When Mg2Zn2S3Se (space group P3m1, #156) is calculated with r2SCANh, the theoretical smallest valence-to-conduction band gap at the same k-point is 3.056 eV. We ran PBE0@PBE on the (11-20) surface of AlBAs2 (space group R3m) (5.5 Å film) and found that its conduction band minimum below the vacuum level is 3.4 eV. We ran GGA-PBEsol on the (11-20) facet of CoAg intermetallic (space group P-6m2, #187) (6.7-Å-thick slab) and found that its specific surface energy is 1.3 J m-2. When a neutral Sc vacancy in ScInN2 (space group P4/mmm) (32-atom cell) is calculated with GGA-PBEsol (remark: doubtful: the moment doesn't fit the electron count, so bands are partly filled on this k-mesh), the cell spin magnetic moment is 2.091 μB and the largest local magnetic moment (spin contribution) is 0.198 μB. We ran DFT-LDA on a neutral zinc vacancy defect in C15 MgZn2 (cell size N_atoms = 24) and found that its mean density of states in a window of roughly ±0.4 eV centred on EF is 0.248 states/eV per atom. We ran Stillinger-Weber (force field) on Zn3Cd2HgS6 (zinc cadmium mercury sulfide) (space group P1, #1) and found that its S-wave velocity of the polycrystalline material is 2.381 km s⁻¹ and its Debye temperature from elastic wave velocities is 282.2 K. When the (100) facet of ZrO2 (zirconium oxide) (space group P42/nmc, #137) (10.8-Å-thick slab) is calculated with GGA-PBEsol, the average nearest-neighbor distance is 2.026 Å, the z_max − z_min of the slab's atomic positions is 9.389 Å and the shortest interatomic distance d_min is 1.993 Å. We ran GGA-PBE on the (001) facet of HfMoSi (hafnium molybdenum silicide) (space group Pnma, #62) (16.3-Å-thick slab) and found that its mean density of states in a window of roughly ±0.2 eV centred on EF is 0.512 states/eV per atom.